First-principles data

With r²SCAN on HSE06 geometries, we obtain for a molybdenum dopant on a gallium site (MoGa) in hexagonal GaN (charge +2, spin 1/2, about Cs symmetry, nucleus: Ga with 4 N at 1.92 to 2.01 Å, 3.26 Å from the atom with the most spin, mean of 2 alike) a ⁶⁹Ga quadrupolar coupling constant C_Q of 24.5 MHz and a ∫(ρ↑ − ρ↓) dV over the atom's Voronoi cell of 0.012 electrons.
With ωB97M-V/SMD//B3LYP-D4, we obtain for the reaction of the OH⁻ anion with SiH(GeH3)(SiH3)–GeH3 (model compound for SiGe) that cleaves the Si–Ge linkage in water (extra explicit waters: 3, etchant: 1 M, mechanism: associative) (remark: this method missed its lab check; no saddle was found, so a constrained structure stands in for it) an electronic energy of the second saddle point (Si-Ge breaking) relative to the separated-reactant asymptote of -41.2 kJ/mol.
Calculations on layered hexagonal phase of AlN containing zinc at 8.33% and tin at 8.33% of the cation sites, constrained to stay flat (σ = 0, single SQS configuration, Al40Zn4Sn4N48) with r²SCAN+rVV10 yield an effective coordination of Al atoms of 4.4, a mean bond distance of Al to its bonded neighbours of 1.944 angstrom, an effective coordination of Zn atoms of 4.6, a mean bond distance of Zn to its bonded neighbours of 2.070 angstrom, an effective coordination of Sn atoms of 4.7 and a mean bond distance of Sn to its bonded neighbours of 2.067 angstrom.
With r²SCAN ΔSCF on r²SCAN+rVV10 geometries, we obtain for an F atom (bonded to Ta; F-Ta 1.85 Å; one of 2 alike) of intact adsorbed TaF5 on O-covered Ir(111) (0.25 ML, fcc sites, 2×2) (coverage = 0.98/nm2) (remark: its lab check passed, but had no case like this; a bond of the surface opens) a BE(F 1s) relative to the Fermi edge with single-line experimental calibration of 684.27 eV.
With DFT (r2SCAN), we obtain for O vacancy with added N near the amorphous HfO2/amorphous SiO2 interface (0.3 Å from interface 1 on the amorphous HfO2 side) (remark: one site in one model; a lower structure may be missing; not checked against measurements) an E_reaction (passivation, N2 reservoir) at E_F = E_midgap of amorphous HfO2, negative for exothermic of -1.36 eV and a ΔE_pass for NH3 → passivated defect + 3/2 H2, E_F at midgap of a-HfO2 (negative = exothermic) of -0.37 eV.
Calculations on monoclinic (P21/c) Hf0.5Zr0.5O2 with Sr on 3.12% of the cation sites and Ta on 6.25% of the cation sites (stress-free, one quasi-random Zr15Hf14Ta2SrO64 cell) with HSE06 on r²SCAN+rVV10 geometries (remark: not checked against measurements) yield a calculated band gap (counting any defect levels) of 5.23 eV.
With r²SCAN-D4//ωB97X-D3(BJ), we obtain for the reactant complex of the gas-phase protolysis ScCp2Cl + N2H4 → Sc(NH2NH)Cp2 + HCl (multiplicity = 1) (remark: not checked against measurements) a ΔH_298 with respect to the isolated reactants of -106.0 kJ/mol.
Calculations on a tungsten interstitial defect (W_i) in zincblende Si0.5Ge0.5 (an ordered alloy, charge +1, spin 1/2, about C3v symmetry, nucleus: Si with 4 Ge at 2.39 to 2.40 Å, 4.62 Å from the atom with the most spin, mean of 3 alike) with hybrid DFT (HSE06) (remark: sensitive to the k-mesh) yield a ∫(ρ↑ − ρ↓) dV over the atom's Voronoi cell of 0.003 electrons, a s-orbital spin population in the atom's PAW sphere of 0.001 electrons and a p-orbital spin population in the atom's PAW sphere of 0.001 electrons.
With optB88-vdW//rev-vdW-DF2, we obtain for the reaction Ru(MeCp)2* → Ru(MeCp)* + (MeCp)* on Ru(0001) precovered with 1.3 (MeCp) per nm² (simulation cell of 1.59 nm² in the surface plane) (remark: the same calculation in rev-vdW-DF2 missed its lab check on clean surfaces' barriers; the clean surface was searched harder than the layer; DFT didn't follow the whole path; the clean surface's value is doubtful) a transition-state energy relative to that on the clean surface, both referenced to the gas phase of 0.44 eV.
With ωB97M-V//ωB97X-D3(BJ), we obtain for gaseous YCp2(SH) (name: bis(cyclopentadienyl)(sulfanyl)yttrium) a S 3p character of the orbital vacated on vertical ionization of 89 %, an Y 4d character of the orbital vacated on vertical ionization of 9 % and an RMS radius of the orbital vacated by vertical ionization of 1.4 angstrom.
Calculations on a zirconium dopant on a hafnium site paired with a niobium dopant on a hafnium site (ZrHf–NbHf) in monoclinic HfO2 in P21/c, monoclinic (charge state 0, total spin 1/2, approximate point group C1) with hybrid DFT (HSE06) yield a spin population summed over all Hf atoms of 0.03 electrons, a spin population summed over all Nb atoms of 0.77 electrons, a spin population summed over all O atoms of 0.19 electrons and a spin population summed over all Zr atoms of 0.01 electrons.
Calculations on an iridium dopant on an aluminum site (IrAl) in B3 AlSb with r²SCAN+rVV10 (remark: this charge state isn't settled) yield an iridium Bader net charge at a total defect charge of -2 of -0.77 e.
Calculations on an added S atom (bonded to 1 O at 1.67 Å, 1 Al at 2.32 Å, 1 Zn at 2.55 Å and 1 In at 2.64 Å; 1.4 Å into the amorphous InGa3Zn2O8 from the interface) at an O vacancy with added S (charge +2; 1.4 Å into the amorphous InGa3Zn2O8 from the interface) in a stack of amorphous Al2O3 on amorphous InGa3Zn2O8 with PBEsol ΔSCF on HSE06 geometries (remark: atoms' shifts narrowly missed their lab check; one small model of the interface; includes a wider rearrangement of the stack; an unsure alignment; atoms move off their sites) yield a S 2p3/2 core-level binding energy referenced to the a-InGa3Zn2O8 VBM (calibrated against one experimental line) of 162.39 eV.
With HISS, we obtain for a molybdenum dopant on a gallium site (MoGa) in cubic GaAs (total spin moment of 2 μB in the +1 charge state and 1 μB in the 0 charge state) (remark: the spin is unsure; such barriers missed their lab check, and real ones can be far lower) a classical barrier for electron capture at charge state +1 (configuration-coordinate diagram) of 1.55 eV, a non-radiative electron-capture barrier by Marcus theory, starting from charge state +1 of 1.69 eV and a Marcus barrier for valence-band hole capture by the 0 charge state of 2.20 eV.
With DFT (r2SCAN), we obtain for As substituting for Si at the vacancy-type Frank partial dislocation in cubic Si in Fd-3m, cubic (Burgers vector 1/3⟨111⟩, line along ⟨110⟩, fault plane (111), core structure: 5/7 ring, with every atom fourfold, one defect per 15.4 Å of line) a distance between arsenic and its closest atom in the bulk, charge +1 of 2.42 angstrom and a net charge on the arsenic atom from Löwdin population analysis, for the bulk defect with total charge +1 of 0.04 e.
Calculations on a palladium dopant on a silicon site (PdSi) in orthorhombic ZrSi2 in Cmcm, orthorhombic (lowest of the nonequivalent sites, elemental-reference or zero-vacancy-energy bounds for the rich limits, equilibrium with other compounds disregarded) with optB86b-vdW on r²SCAN geometries (remark: not checked against measurements) yield a solution energy of Pd under Zr-rich conditions, relative to bulk Pd of -1.58 eV and a solution energy of Pd under Si-rich conditions, relative to bulk Pd of -0.57 eV.
With LAK on r²SCAN geometries, we obtain for an O atom (bonded to 2 In, 1 Ga and 1 Zn at 1.82 to 2.33 Å) in amorphous In-Ga-Zn-O (In:Ga:Zn = 3:2:1) (pristine structure from quench run 6) (remark: such values missed their lab check; a learned potential made the glass; the sign means little, as η is near 1) a C_Q (e²qQ/h) of ¹⁷O of 2.12 MHz.
With r²SCAN + one-dimensional multiphonon theory with HSE06 coupling, we obtain for a technetium dopant on an indium site (TcIn) in bixbyite In2O3 in Ia-3, cubic (indium site having 6 oxygen neighbours, mean distance 2.19 Å, excess of spin-up over spin-down worth 2 μB at charge +2 and 3 μB at charge +1, charge +1 relaxed to a metastable form) (remark: from an extrapolated curve; other routes probably dominate; such values missed their lab check badly, and real capture can be far faster) an electron capture cross section by direct multiphonon emission at 300 K for the defect in charge state +2 of 1.1e-18 cm².
Calculations on a C atom (in C4H10GaO3; bonded to 3 H and C) of the adsorbed product of the step O-GaEt2* + O3 → O-GaEt(CH2CH2-OOOH)* (earlier: GaEt3 binds at O-H and loses Et as C2H6) on SiO2(101) (α-cristobalite, single SiOH: 4.9 nm⁻²) (coverage = 0.61/nm2) with PBEsol ΔSCF on r²SCAN+rVV10 geometries (remark: not checked against measurements; the product may have lower forms) yield a C 1s XPS chemical shift vs. C bonded to 3 H and one C in gaseous TEGa of -0.15 eV.
Calculations on an In atom (bonded to 6 O; 3.33 Å from the defect) at an O vacancy with one H 2.9 Å away (charge -1; as H on metal; the missing O was bonded to 2 In, 1 Ga and 1 Zn; the metals nearest to the vacant site are Ga at 1.4 Å, In at 2.0 Å, In at 2.2 Å, Zn at 2.4 Å and Ga at 3.2 Å) in amorphous In-Ga-Zn oxide (In:Ga:Zn = 3:1:1) with LAK on r²SCAN geometries (remark: such values missed their lab check, which had only other elements; a learned potential made the glass; the structure isn't a minimum in HSE06; it may ionize in a larger cell; metals trap two of the electrons, and in HSE06 such forms are almost never as stable as charge +1) yield a C_Q (e²qQ/h) of ¹¹⁵In of -152 MHz.
Calculations on a chromium dopant on an yttrium site (CrY) in rhombohedral YOF in R-3m, rhombohedral with r²SCAN with HSE06 band edges (remark: a charge may not be stable; the carriers may be the host's own; this method missed its lab check) yield a minimum stable charge state of -3 e.
With transition-state theory on rev-vdW-DF2//r²SCAN+rVV10, we obtain for the reaction Cl* + H* → HCl(g) (recombinative desorption) at two bonded surface atoms (In-Cl and Sb-H) on otherwise bare InSb(110) (1.80 nm² slab cell) (remark: r2SCAN+rVV10 missed its lab check on barriers) a common logarithm of the reaction rate constant over the barrier (s⁻¹) at T = 300 °C of 4.9, a common logarithm of the reaction rate constant over the barrier (s⁻¹) at T = 400 °C of 6.1 and a common logarithm of the reaction rate constant over the barrier (s⁻¹) at T = 500 °C of 7.0.
With DFT (PBEsol), we obtain for Ag at the coincidence interface of Mo(110) with TiN(001) (one solute atom per 0.84 nm², matched at 12:10 surface cells, rotated by 26.2°, TiN strained by -1.9% and -4.1%) (remark: not checked against measurements; an idealized interface, with no sites tried inside the TiN) a min E_seg vs. substitutional solute in bulk Mo (E_seg < 0: segregation favored) of -1.08 eV.
Calculations on Co(CO)3 adsorbed on Si-terminated CoSi2(111) precovered with 5.4 N per nm² (simulation cell of 1.12 nm² in the surface plane) with RPBE//rev-vdW-DF2 (remark: the same calculation in rev-vdW-DF2 missed its lab check on clean surfaces; the surface itself rearranges; the layer has a lower arrangement that the search missed; may include a further rebuilding of the surface; the layer is metastable) yield a formation energy referenced to solid Co and gas-phase CH4, H2O and H2 of 4.81 eV.